Calculated properties

* (001) monoclinic Ag4 Al3 surface (C2/m), film thickness 13.0 Å: r2SCAN meta-GGA work function 4.0 eV
* (100) tetragonal Co4 Ge4 Sc1 Sn2 surface (I-42m), film thickness 9.7 Å: DFT-LDA work function 4.7 eV
* SrMg2PtIn (I4mm), (100) surface, 8.7 Å film: DFT (PBEsol) work function 3.4 eV
* (100) tetragonal In1 Pt2 Sc2 surface (P4/mbm), film thickness 11.3 Å: BEEF-vdW work function 3.7 eV
* (100) monoclinic Ni1 Y1 Zn3 surface (P2<sub>1</sub>/m), film thickness 12.1 Å: vdW-DF work function 2.6 eV
* (110) cubic Cu2 Pd1 Pt1 surface (Fm-3m), film thickness 4.2 Å: MGGAC work function 5.2 eV
* Ir2CuZn (P4mm), (110) surface, 3.8 Å film: DFT-LDA work function 4.6 eV
* ScPd2In7 (I4/mmm), (100) surface, 4.5 Å film: DFT-LDA work function 4.3 eV
* (110) tetragonal Co1 Pd3 surface (P4/mmm), film thickness 7.6 Å: PBEsol+SOC work function 5.0 eV
* monoclinic Pt4 S3 Se3 Te2 (Cm), ultrathin sheet, 2-layer slab: r2SCAN+SOC (remark: doubtful) work function 5.3 eV
* (110) tetragonal Cr4 Mo3 surface (I4/mmm), film thickness 6.3 Å: HSE06 hybrid DFT work function 4.7 eV
* ScPtSn (P63mc), (10-10) surface, 7.8 Å film: HSE12 work function 4.8 eV
* (101) tetragonal Ag1 Ba5 surface (P4/mmm), film thickness 8.1 Å: HISS work function 2.4 eV
* Al1 Au2 Zn2, (010)-oriented slab, thickness: approx. 14 Å, indexing: ordered cell, substitution: Pd for outermost Au: SG4 (remark: doubtful: the cells may differ in a second way, such as a distortion that only some of them made, so their differences needn't come from the stated change) work function 4.4 eV
* (100) orthorhombic Au1 Sb2 Sn1 surface (Cmmm), film thickness 8.8 Å: r2SCAN meta-GGA work function 4.7 eV
* (10-10) trigonal Cr1 Fe3 Sb4 surface (P-3m1), film thickness 6.8 Å: TM work function 4.6 eV
* (110) tetragonal Ge1 In2 S1 Te2 surface (I4mm), film thickness 8.9 Å: r2SCAN+SOC (remark: doubtful: the cell's symmetry or starting geometry may have kept it from a lower structure) work function 4.3 eV
* Sc3Pt3CuGe2 (P-62m), (10-10) surface, 22.7 Å film: DFT (PBEsol) work function 3.9 eV
* (001) monoclinic Fe13 Si2 surface (C2/m), film thickness 14.0 Å: HSE06 hybrid DFT (remark: doubtful) work function 3.7 eV
* ZrAuIn (P-62m), (10-10) surface, 6.2 Å film: DFT (PBEsol) work function 4.1 eV
* (10-10) trigonal B1 Pt1 surface (P-3m1), film thickness 8.0 Å: r2SCAN+SOC work function 5.4 eV
* Hf2 S3 Te1, point defect As<sub>Te</sub> in a sheet, 1 of 6 replaced: DFT (PBEsol) (remark: doubtful) work function 5.3 eV
* ScAuSn, (10-10) film, about 8 Å thick (on the ordered crystal's own axes): r2SCAN meta-GGA work function 4.6 eV
* CuAl5 (P4/mmm), (101) surface, 10.9 Å film: vdW-DF3-opt2 work function 4.3 eV